{"formula": "orthorhombic RbTl2TaS4", "sg": "Ama2", "xc": "HSE06 hybrid DFT", "calculated band gap [eV]": 3.34}